{"formula": "Si diffusion along the Σ13 (510)[001] symmetric tilt grain boundary in fcc Al", "xc": "DFT (PBEsol)", "remark": "the same calculation in r2SCAN missed its lab check", "Si_Al–V_Al pair migration barrier along [001] [eV]": 0.43, "Si_Al–V_Al pair migration barrier along [15̄0] [eV]": 1.16}